formula & system & functional & remark & Zn 2p3/2 BE shift from the substrate signal [eV] \\
\hline
hydroxylated wurtzite ZnO(0001), with 5.6 bridging OH per nm² & surface Zn atom (bonded to 4 O; 1.3 Å below the adsorbate-free surface's top heavy atom; one of 2 alike) beside reacted iPrOH (split into C3H7O (on Zn) and H (on O)), coverage 0.92 per nm² & HSE06 ΔSCF on r2SCAN+rVV10 geometries & the slab has an unscreened polarization field; the slab's own field lowers the top's lines by roughly 0.2 eV against the substrate's; other products may be lower & 0.73 \\